DFT results

At the r2SCAN+rVV10 level, CaTaN2 (space group R-3m) shows a calculated density of 8.67 g/cc, a signed distance to the hull of all other phases (positive above) of -12 meV per atom, an atomization energy per atom of 6.54 eV/atom and a total density of states (TDOS) at E_F of 0.30 per eV per atom.